GaP, (110) film, about 10 Å thick, with N for the outermost P | PBEsol | ⟨d$_{NN}$⟩: 2.129 Å | thickness t measured between outermost atomic centres: 6.748 Å | separation between a replacement atom and the closest atom in the rest of the thin film: 1.923 Å